DFT results

When bis(ethylcyclopentadienyl)ruthenium adsorbed on a full inhibitor layer of aniline (bound by aniline → aniline*; 3.3 per nm²) on F-terminated amorphous HfO₂ (6.7 F nm⁻²) (1.19 nm² periodic slab, gas held at 10 Pa) is calculated with transition-state theory on rev-vdW-DF2//r2SCAN+rVV10 (remark: not checked against measurements; one patch of a glass that a learned potential made; the slab has a lower form; with estimated vibrations), the log10(θ) at adsorption-desorption equilibrium for the intact molecule, 250 °C, reactions ignored is -8.0.